Computed values

crystal  symmetry  system  method  result
monoclinic Au10SnBi  C2  uniaxially strained by -1.6% along [100]  MACE-MPA-0 (machine-learned potential)  strain-induced change in total energy 0.504 meV atom⁻¹; uniaxial tensile stress (negative in compression) -0.533 GPa
tetragonal TlAlSe2  I4/mcm  (100)-plane biaxial strain: +2.25%  GGA-PBEsol  strain-induced change in total energy 5.876 meV atom⁻¹; direction-averaged in-plane stress σ_ip (positive for tension) 1.593 GPa
orthorhombic ordered SnS0.75Se0.25  Cmmm  (001)-plane biaxial strain: +0.75%  DFT-LDA  strain-induced change in total energy 0.984 meV atom⁻¹; direction-averaged in-plane stress σ_ip (positive for tension) 0.876 GPa
monoclinic Au3Ag2Sn  C2/m  (001)-plane biaxial strain: +2.4%  MACE-MPA-0 (machine-learned potential)  strain-induced change in total energy 7.632 meV atom⁻¹; direction-averaged in-plane stress σ_ip (positive for tension) 2.524 GPa
rhombohedral Lu4Ti3O12  R-3  (0001)-plane biaxial strain: -1%  GGA-PBEsol  strain-induced change in total energy 2.977 meV atom⁻¹; direction-averaged in-plane stress σ_ip (positive for tension) -4.123 GPa
BiSbSe3  -  2D form, biaxial strain ε_∥ = +4.8%  SevenNet-0 (machine-learned potential)  strain-induced change in total energy 23.74 meV atom⁻¹; mean normal membrane stress (tension positive) 2.431 N/m
α-AgSbS2  C2/c  +1.5% uniaxial strain along [001], other dimensions held  MACE-MPA-0 (machine-learned potential)  strain-induced change in total energy 0.738 meV atom⁻¹; uniaxial tensile stress (negative in compression) 0.624 GPa
trigonal Te  P3121  +1.2% biaxial strain in the (0001) plane  DFT-LDA  strain-induced change in total energy 0.834 meV atom⁻¹; direction-averaged in-plane stress σ_ip (positive for tension) 0.524 GPa
tetragonal SiS2  I-42d  (001)-plane biaxial strain: +0.75%  DFT-LDA  strain-induced change in total energy 0.090 meV atom⁻¹; direction-averaged in-plane stress σ_ip (positive for tension) 0.141 GPa
Cu3Se2Te  P3m1  +3% biaxial strain in the (0001) plane, other dimensions held  PET-OMat-S (machine-learned potential)  strain-induced change in total energy 14.97 meV atom⁻¹; direction-averaged in-plane stress σ_ip (positive for tension) 3.566 GPa
cubic TiW  Pm-3m  (001)-plane biaxial strain: -0.5%  EAM (force field)  strain-induced change in total energy 0.796 meV atom⁻¹; direction-averaged in-plane stress σ_ip (positive for tension) -1.537 GPa
monoclinic ordered GeS0.75Se1.25  C2  (001)-plane biaxial strain: +2%  SevenNet-l3i5 (machine-learned potential)  strain-induced change in total energy 2.727 meV atom⁻¹; direction-averaged in-plane stress σ_ip (positive for tension) 0.756 GPa